DFT results

Cd2B9N9 (P-1) by r²SCAN -> width of the clear window above the lowest plasmon 0.04 eV, width of the hyperbolic range of photon energy 1.36 eV, chroma C* 18, lightness L* 57, redness a* -5, yellowness b* 17
Ti7Si4N13 (R-3m) by r²SCAN -> width of the clear window above the lowest plasmon 0.13 eV, width of the hyperbolic range of photon energy 0.20 eV, chroma C* 10, lightness L* 49, redness a* -8, yellowness b* -6
CaTh3P4 (Pm-3m) by r²SCAN -> width of the clear window above the lowest plasmon 0.00 eV, width of the hyperbolic range of photon energy 0.00 eV, chroma C* 4, lightness L* 61, redness a* -3, yellowness b* -4
In3W5O15 (P4/mbm) by r²SCAN -> width of the clear window above the lowest plasmon 0.00 eV, width of the hyperbolic range of photon energy 0.00 eV, chroma C* 10, lightness L* 43, redness a* 1, yellowness b* -10
Mg3VO2N2 (R-3m) by r²SCAN -> width of the clear window above the lowest plasmon 0.29 eV, width of the hyperbolic range of photon energy 0.09 eV, chroma C* 13, lightness L* 50, redness a* 2, yellowness b* -13
CaHf2N3 (C2/m) by r²SCAN -> width of the clear window above the lowest plasmon 0.86 eV, width of the hyperbolic range of photon energy 0.00 eV, chroma C* 51, lightness L* 39, redness a* 51, yellowness b* -7
half-Heusler MgPtSb (F-43m) by r²SCAN -> width of the clear window above the lowest plasmon 0.00 eV, width of the hyperbolic range of photon energy 0.00 eV, chroma C* 36, lightness L* 55, redness a* 36, yellowness b* -4
Ti6Ge2N9 (R-3m) by r²SCAN -> width of the clear window above the lowest plasmon 0.00 eV, width of the hyperbolic range of photon energy 0.20 eV, chroma C* 31, lightness L* 48, redness a* 31, yellowness b* -1
LiSc2HfO2N2 (R-3m) by r2SCAN+rVV10 -> width of the clear window above the lowest plasmon 1.06 eV, width of the hyperbolic range of photon energy 1.20 eV, chroma C* 34, lightness L* 68, redness a* -1, yellowness b* 34
LiPo4Te3 (Immm) by r²SCAN -> width of the clear window above the lowest plasmon 0.00 eV, width of the hyperbolic range of photon energy 0.00 eV, chroma C* 0.0, lightness L* 95, redness a* 0.00, yellowness b* 0.0
cubic NaWO3 by r²SCAN -> width of the clear window above the lowest plasmon 1.71 eV, width of the hyperbolic range of photon energy 0.00 eV, chroma C* 91, lightness L* 92, redness a* -17, yellowness b* 89
Cu2ZnBeTe4 (I-42m) by r2SCAN+rVV10 -> width of the clear window above the lowest plasmon 0.36 eV, width of the hyperbolic range of photon energy 0.00 eV, chroma C* 28, lightness L* 36, redness a* 26, yellowness b* -13
NaSc2ZrO2N2 (R-3m) by r2SCAN+rVV10 -> width of the clear window above the lowest plasmon 0.10 eV, width of the hyperbolic range of photon energy 1.29 eV, chroma C* 24, lightness L* 64, redness a* -9, yellowness b* 22
Tb2PS (R-3m) by r²SCAN -> width of the clear window above the lowest plasmon 0.31 eV, width of the hyperbolic range of photon energy 0.00 eV, chroma C* 22, lightness L* 43, redness a* -10, yellowness b* -20
Ca4Sc2O5 (P-3m1) by r²SCAN -> width of the clear window above the lowest plasmon 2.53 eV, width of the hyperbolic range of photon energy 0.13 eV, chroma C* 38, lightness L* 77, redness a* -6, yellowness b* 37
ScTi13N16 (P4/mmm) by r²SCAN -> width of the clear window above the lowest plasmon 0.00 eV, width of the hyperbolic range of photon energy 0.00 eV, chroma C* 7, lightness L* 65, redness a* -6, yellowness b* -2